rev-vdW-DF2 gives a Ge-for-Sn substitution in CaPd2Sn intermetallic (P6_3/mmc, hexagonal) (sublattice concentration 1/8) a N(E) within ~0.4 eV of E_F of 0.504 states/eV per atom.